Simulation summary

formula & space group & theory & result \\
\hline
cubic perovskite MnO3Sr & - & r2SCAN+U & calculated EP at the smallest direct gap 0.00 eV; calculated blueshift of the optical absorption onset from the electronic band gap 0.46 eV; optical birefringence at 589 nm 0.007; n(589 nm) 2.90 \\
HfMo6S8 & R-3 & r2SCAN & calculated EP at the smallest direct gap 0.30 eV \\